ordered Ga0.75Al0.25N (space group P3m1), (11-20) facet, 4.8-Å-thick slab; DFT-PBE; E_vac − E_VBM 5.51 eV